{"formula": "cubic yttria", "case": "substitutional Si impurity at the Y site, charge -1, on the Y site with 6 O at 2.25 to 2.33 Å, atom: Si with 3 O at 1.70 to 1.71 Å and 3 Y at 2.90 to 3.01 Å, part of the defect", "xc": "HSE06 ΔSCF on r2SCAN geometries", "remark": "such values missed their lab check; the frozen core may make Si's shifts 10 to 20% too large", "core-level Si 2p binding-energy shift (relative to Si on Y's site at charge +1) [eV]": -1.86}
{"formula": "bare Ru(0001) surface", "case": "surface Ru atom (bonded to 9 Ru, and to C and Ru of the adsorbate; level with the adsorbate-free surface's top heavy atom) beside reacted Ru(EtCp)2 (split into C14H16Ru (on Ru) and 2 × H (on Ru)), surface coverage 0.99 nm⁻²", "xc": "RPBE ΔSCF on r2SCAN+rVV10 geometries", "remark": "its lab check passed, but had no case like this; other products may be lower", "core-level Ru 3d5/2 binding energy (from the Fermi level, calibrated to one measured line) [eV]": 279.69, "core-level Ru 3d5/2 binding-energy shift (relative to the substrate's own line) [eV]": -0.30}
{"formula": "amorphous-phase InGaZnO4", "case": "O atom (bonded to 2 Ga and 1 Zn; 3.01 Å from the defect) at an O vacancy holding two H (charge 0; as two H on metals; the missing O was bonded to 1 In and 2 Ga; nearest metals Ga at 2.0 Å, Ga at 2.0 Å, In at 2.4 Å, Zn at 2.9 Å and Zn at 3.0 Å)", "xc": "r2SCAN", "remark": "such values missed their lab check; a learned potential made the glass", "quadrupole coupling C_Q of ¹⁷O [MHz]": 4.85, "field-gradient asymmetry η": 0.29}
{"formula": "(Mg, Sn)-codoped w-GaN with Mg on 8.33% and Sn on 8.33% of cation sites", "case": "zero stress, one Ga40Mg4Sn4N48 special quasirandom structure (SQS), single-domain", "xc": "HSE06", "remark": "the same calculation in r2SCAN+rVV10 missed its lab check", "piezoelectric constant d33 [pm/V]": 3.6, "piezoelectric constant d31 [pm/V]": -1.7, "piezoelectric constant d15 [pm/V]": -3.5, "piezoelectric constant d33,f of a clamped film (along c) [pm/V]": 2.67}
{"formula": "the gas-phase dissociative ionization e⁻ + TeH(SiMe3) → Te(SiMe3) + H⁺ + 2 e⁻", "xc": "ωB97M-V//ωB97X-D3(BJ)", "remark": "not checked against measurements", "thermochemical threshold energy at 0 K [eV]": 16.16}
{"formula": "cuprite copper(I) oxide", "case": "vacant O site, charge 0, atom: O with 4 Cu at 1.85 to 1.94 Å, 3.4 Å from the defect", "xc": "r2SCAN", "remark": "the vacancy's electrons may be shared out unevenly", "Bader charge of O (ground state) [e]": -1.11, "change in the Bader charge of O (from the perfect crystal) [e]": -0.01}
{"formula": "CO adlayer on the Co/Si-terminated CoSi2(110) surface", "case": "1.21 nm² of surface per periodic cell", "xc": "rev-vdW-DF2", "remark": "the surface itself rearranges; a forced packing, past saturation", "work function (13.2 per nm²) [eV]": 6.13, "mean Bader charge per adsorbate (13.2 per nm²) [e]": -0.63}
{"formula": "reaction Ti(N(CH3)2)(Cp)* → Ti(N(CH3)2)* + (Cp)* on Si-terminated TiSi(210) (axes b < c < a)", "xc": "r2SCAN+rVV10//rev-vdW-DF2", "remark": "this method puts whole depositions too far uphill", "reaction energy (each species adsorbed separately) [eV]": 1.48}
{"formula": "silicon", "sg": "Fd-3m", "case": "slip by 1/2[1-10] on the (111) plane, shuffle set, normal strain of −3% (negative = compressive), energies as enthalpies at that constant normal stress", "xc": "PBEsol on r2SCAN geometries", "remark": "not checked against measurements", "unstable stacking fault energy (also relaxed sideways) [mJ/m²]": 1238}
{"formula": "gaseous GaMe3", "case": "name: trimethylgallium (TMGa)", "xc": "B2GP-PLYP-D3(BJ)//ωB97X-D3(BJ)", "remark": "not checked against measurements", "adiabatic ionization energy [eV]": 8.52}
{"formula": "tungsten", "sg": "Im-3m", "case": "under uniaxial strain perpendicular to (110), in-plane lattice parameters fixed", "xc": "RPBE", "remark": "past the first instability in r2SCAN", "true tensile stress (at 24% tensile strain) [GPa]": 49.5, "true tensile stress (at 27% tensile strain) [GPa]": 50.0, "true tensile stress (at 30% tensile strain) [GPa]": 49.5, "true tensile stress (at 33% tensile strain) [GPa]": 48.5}
{"formula": "bare Cu(111)", "case": "reaction HfCpCl3 → HfCl3* + C5H5* (HfCpCl3 = trichloro(cyclopentadienyl)hafnium) at a full inhibitor layer of acetylacetone (enol) (bound by Hacac → C5H7O2* + ½ H2; 2.7 per nm²), 1.48 nm² cell, gas at 10 Pa", "xc": "transition-state theory on r2SCAN+rVV10", "remark": "not checked against measurements; from a constrained structure, not a true saddle; the inhibitors move aside, over an unknown barrier; with estimated vibrations", "Arrhenius activation energy of the reaction from the adsorbed state (250 °C) [eV]": 0.90, "log10 of the prefactor of the reaction from the adsorbed state in s⁻¹ (250 °C)": 13.1, "log10 of the rate constant of the reaction from the adsorbed state in s⁻¹ (250 °C)": 4.5, "log10 of the forward rate per site in s⁻¹, ignoring the reverse reaction (250 °C)": -1.2}
{"formula": "gas-phase reaction SiH2(NMe2)2 + HF → SiH2F(NMe2) + HNMe2", "xc": "transition-state theory on CCSD(T)//PBE0-D3(BJ)", "remark": "not checked against measurements; the barrier from the reactants' complex may be much higher", "log10 of the rate per molecule in s⁻¹ under 100 Pa of the co-reactant (200 °C)": 0.9, "log10 of the rate per molecule in s⁻¹ under 100 Pa of the co-reactant (300 °C)": 1.1, "log10 of the rate per molecule in s⁻¹ under 100 Pa of the co-reactant (400 °C)": 1.3}
{"formula": "P21/c monoclinic phase of HfO2 with Gd dopants at 12.5% of cation sites and charge-neutralizing O vacancies at 3.12% of sites", "case": "relaxed lattice parameters and positions (zero stress), one Hf28Gd4O62 SQS, no configurational averaging", "xc": "HSE06", "mean static permittivity (at fixed strain)": 17.1, "lowest principal static permittivity (at fixed strain)": 15.0, "middle principal static permittivity (at fixed strain)": 17.4, "highest principal static permittivity (at fixed strain)": 18.9}
{"formula": "H_i near the a-Al2O3/a-InGaZnO4 interface", "case": "z = 0.5 Å into a-InGaZnO4 (z = 0 at interface 1), nearest bonded atoms 1 O at q = +1, 1 Ga and 1 Zn at q = -1", "xc": "HSE06", "remark": "one site in one model", "net spin moment (charge state -1) [μB]": 0.00, "length of the H atom's shortest bond, to Zn (charge state -1) [Å]": 1.567, "intrinsic atomic orbital (IAO) charge of the H atom (charge state -1) [e]": -0.38}
{"formula": "gaseous RhCl(PF3)⁻", "case": "anion of: chloro(trifluorophosphine)rhodium", "xc": "ωB97M-V//ωB97X-D3(BJ)", "ground-state spin multiplicity": 2}
{"formula": "CdCl4²⁻ ion in water solution", "case": "tetrahedral shape, 2S + 1 = 1", "xc": "B3LYP-D4/C-PCM with 12 explicit outer waters", "mean bond length from Cd to Cl [Å]": 2.527, "number of hydrogen bonds donated to the outer waters": 0.00, "number of hydrogen bonds accepted from the outer waters": 10}
{"formula": "polar orthorhombic (Pca21) ZrO2 with Nb on 12.5% of the cation sites and N on 6.25% of the anion sites", "case": "stress-free, one quasi-random Zr28Nb4O60N4 cell, uniform polarization reversal through the tetragonal structure", "xc": "r2SCAN+rVV10", "remark": "not checked against measurements; the tetragonal structure is distorted", "switching barrier [meV per formula unit]": 40.2, "energy of the reversed state relative to the start, with the dopants left in place [meV per formula unit]": -0.1, "spontaneous polarization (half the charge switched along c) [μC/cm²]": 54.2}
{"formula": "freestanding (001)-oriented Hf0.5Zr0.5O2 thin film 6 cation layers thick, cut from the ferroelectric orthorhombic Pca2_1 phase", "case": "polar axis along c, alternating Hf/Zr layers, 2 OH⁻ added to the positive face and 2 H⁺ to the negative face per 1×2 cell (53 Å²)", "xc": "r2SCAN+rVV10", "remark": "the same calculation in HSE06 missed its lab check; sensitive to the arrangement of H; the k-mesh can miss a band edge", "ionisation energy (from the bulk band edge, polarization's positive face) [eV]": 6.79, "ionisation energy (from the bulk band edge, polarization's negative face) [eV]": 5.82}
{"formula": "Ni(111) surface reaction cyclo[CH2CH2CH2CHCHCH]* → 1,3-cyclohexadiene* + H*", "case": "chd: 1,3-cyclohexadiene", "xc": "rev-vdW-DF2", "remark": "not checked against measurements", "reaction energy (each species adsorbed separately) [eV]": -0.10}
{"formula": "alpha-titanium", "sg": "P6_3/mmc", "case": "diffusion of the Cu_Ti-Va_Ti complex, path: the lowest for long-range travel within one plane", "xc": "RPBE", "migration barrier [eV]": 0.76}
{"formula": "amorphous In-Ga-Zn oxide (In:Ga:Zn = 1:3:2)", "case": "Ga atom (bonded to 4 O; 3.96 Å from the defect) at an O vacancy (charge 0; the missing O was bonded to 2 Ga and 1 Zn; nearest metals Ga at 1.5 Å, Ga at 1.8 Å, Zn at 2.7 Å, Ga at 3.4 Å and Zn at 3.5 Å)", "xc": "r2SCAN", "remark": "not checked against measurements; a learned potential made the glass; with the core hole its sign may differ", "initial-state Ga 1s binding-energy shift (relative to its element's mean in the defect-free film) [eV]": 0.26, "initial-state Ga 1s binding-energy shift (relative to the same atom without the defect) [eV]": 0.25}
{"formula": "clean (101) facet of anatase-phase TiO2", "case": "ordered monolayer of the thiol C12H10S (R-SH → RS* + H*, R = biphenyl-4-yl, H* on a surface anion), 5.17 molecules/nm², 2 per cell", "xc": "rev-vdW-DF2", "remark": "this kind of calculation missed its lab check; such tilts were far too large", "mean tilt of the tails from the surface normal [degrees]": 13}
{"formula": "monoclinic (P21/c) HfO2 with uncompensated vacancies on 3.12% of the O sites", "case": "clamped to the polar phase's (001) plane at 0% biaxial strain, in its own lowest orientation, Hf32O62 cell", "xc": "LDA", "remark": "not checked against measurements", "mean static permittivity (at fixed strain)": 17.9, "static permittivity normal to the film (at fixed strain, with its long axis along the film's normal and its twofold axis in the film's plane)": 14.7, "mean optical permittivity": 5.59, "lowest principal static permittivity (at fixed strain)": 14.5, "middle principal static permittivity (at fixed strain)": 19.1, "highest principal static permittivity (at fixed strain)": 20.2}